When A15 V3Sn is calculated with HSE06, the lowest ω_opt(Γ) (< 0 if imaginary) is 92.09 cm^-1. We ran AM05 on orthorhombic Sr2HfS4 (#55) (remark: doubtful: it includes the strain energy of another functional's geometry) and found that its heat of formation is -1.83 eV atom⁻¹. When PtHgF6 (R-3) is calculated with r2SCAN (remark: without LO-TO splitting), the highest-frequency Γ mode without LO–TO splitting is 593 cm^-1. When monoclinic Rb2KTlI4 (#10) (-2.4% uniaxial strain along [100]) is calculated with PET-MAD-S 1.6 (machine-learned potential), the volume per atom is 46.9 Å³ per atom. We ran Stillinger-Weber (force field) on wurtzite CdS (P63mc) (-1.5% uniaxial strain along [1-100]) and found that its strain energy Es is 1.855 meV per atom and its uniaxial tensile stress (negative in compression) is -1.596 GPa. When monoclinic ordered Pb2SnSe0.5S0.5Te2 (#5) is calculated with HSE06, the heat of formation is -0.41 eV atom⁻¹. We ran PBEsol on orthorhombic SrAg2PbS4 (#23) (on the lattice of SrAg2GeS4) (remark: without LO-TO splitting) and found that its highest-frequency Γ mode without LO–TO splitting is 365 cm^-1. When trigonal WMoCuAl9 (#149) is calculated with MACE-MPA-0 (machine-learned potential), the volume per atom is 14.8 Å³ per atom. We ran PBEsol on tetragonal CuGeP2 (#122) and found that its elastic tensor component C33 is 125.4 GPa, its elastic tensor component C44 is 29.93 GPa and its ν_VRH is 0.402. We ran r2SCAN on AlBAs2 (R3m) (-1% uniaxial strain along [1-100]) and found that its theoretical lowest direct band-gap energy E_dir is 0.847 eV. We ran r2SCAN on rhombohedral La2TeH4 (#166) and found that its direction-averaged hole mass mh (harmonic mean) is 0.730 m_e, its arithmetic mean of the Voigt and Reuss shear moduli is 41.93 GPa, its Young's modulus (Voigt–Reuss–Hill average) is 103.6 GPa, its elastic tensor component C11 is 136.6 GPa and its elastic tensor component C12 is 37.25 GPa. We ran rVV10 on triclinic Ga2Si4O11 (#2) and found that its volume per atom is 13.9 Å³ per atom. When monoclinic AlCu (#8) is calculated with r2SCAN, the density of states within about 0.2 eV of the Fermi energy is 0.196 states/eV per atom, the isotropically averaged Drude plasma energy is 5.250 eV and the ρ0λ averaged over transport directions is 17.12 10⁻¹⁶ Ω m². We ran GFN1-xTB (tight binding) on tetragonal ordered GaP0.4As0.4Sb0.2 (#119) (remark: without LO-TO splitting) and found that its highest-frequency Γ mode without LO–TO splitting is 313 cm^-1. We ran PET-OMAD-S (machine-learned potential) on orthorhombic Ta3MoSnP3 (#38) (remark: without LO-TO splitting) and found that its highest-frequency Γ mode without LO–TO splitting is 380 cm^-1. We ran PET-MAD-S 1.6+D3(BJ) (machine-learned potential) on monoclinic Na2YScTe4 (#10) and found that its arithmetic mean of the Voigt and Reuss shear moduli is 21.86 GPa, its Young's modulus (Voigt–Reuss–Hill average) is 54.28 GPa, its maximum zone-centre vibrational frequency of the computational cell is 234.6 cm^-1, its ν_VRH is 0.242, its aggregate compressional wave velocity VP is 3.626 km/s and its S-wave velocity of the polycrystalline material is 2.116 km/s.